AlSeF₇ (space group P1̄) | r²SCAN+rVV10 | mass per unit volume: 3.20 g/cm³ | energy relative to competing phases: 25 meV/atom | atomisation energy per atom: 4.12 eV/atom
TiAsTe₄ (space group Cm) | vdW-DF-cx | mass per unit volume: 6.63 g/cm³ | energy relative to competing phases: 23 meV/atom | density of states at the Fermi level: 0.03 per eV per atom
Cs₂Ni₃Se₄ (space group Ibam) | r²SCAN | mass per unit volume: 5.37 g/cm³ | energy relative to competing phases: 87 meV/atom | atomisation energy per atom: 3.52 eV/atom
Ba₇Ta₈O₂₄ (space group Pm3̄m) | r²SCAN | mass per unit volume: 8.61 g/cm³ | atomisation energy per atom: 6.93 eV/atom | density of states at the Fermi level: 0.22 per eV per atom
Be₇O₆S (space group P6₃) | r²SCAN+rVV10 | mass per unit volume: 2.91 g/cm³ | energy relative to competing phases: 156 meV/atom | atomisation energy per atom: 5.98 eV/atom
BaSr₂AlO₄F (space group I4/mcm) | r²SCAN | mass per unit volume: 5.26 g/cm³ | atomisation energy per atom: 5.75 eV/atom
CuS2 (space group Pa-3) | r²SCAN | mass per unit volume: 4.38 g/cm³ | energy relative to competing phases: 10 meV/atom | atomisation energy per atom: 3.45 eV/atom | density of states at the Fermi level: 0.48 per eV per atom [experiment: density 4.24 g/cm³ (pyrite type)]
Ti₄Ta₂PtAu₃C₄ (space group R3̄m) | r²SCAN | mass per unit volume: 12.14 g/cm³ | energy relative to competing phases: 42 meV/atom | atomisation energy per atom: 6.54 eV/atom | density of states at the Fermi level: 0.42 per eV per atom
Mo₂S₇ (space group P3m1) | r²SCAN+rVV10 | mass per unit volume: 3.87 g/cm³ | energy relative to competing phases: 47 meV/atom | atomisation energy per atom: 4.32 eV/atom
CsSc₃S₄ (space group R3̄m) | r²SCAN+rVV10 | mass per unit volume: 3.87 g/cm³ | energy relative to competing phases: 13 meV/atom | atomisation energy per atom: 5.29 eV/atom | density of states at the Fermi level: 0.40 per eV per atom
Ni21Cd2In4SbN7 (space group P4/mmm) | r²SCAN | mass per unit volume: 8.95 g/cm³ | energy relative to competing phases: 21 meV/atom | atomisation energy per atom: 4.26 eV/atom | density of states at the Fermi level: 0.44 per eV per atom
Ge3Sb4O12 (space group I-43d) | r²SCAN | mass per unit volume: 5.07 g/cm³ | energy relative to competing phases: 8 meV/atom | atomisation energy per atom: 4.54 eV/atom
Ni7PtGa16S32 (space group Cm) | r²SCAN+rVV10 | mass per unit volume: 4.20 g/cm³ | energy relative to competing phases: 30 meV/atom | atomisation energy per atom: 4.06 eV/atom
Lu₃Co₂Si₃ (space group Cmcm) | r²SCAN | mass per unit volume: 8.88 g/cm³ | energy relative to competing phases: -9 meV/atom | atomisation energy per atom: 5.29 eV/atom | density of states at the Fermi level: 0.34 per eV per atom
RbV4O10 (space group P21/m) | r²SCAN | mass per unit volume: 2.97 g/cm³ | energy relative to competing phases: 14 meV/atom | atomisation energy per atom: 5.73 eV/atom
filled skutterudite ThFe₄P₁₂ | r²SCAN | mass per unit volume: 5.83 g/cm³ | energy relative to competing phases: -38 meV/atom | atomisation energy per atom: 4.44 eV/atom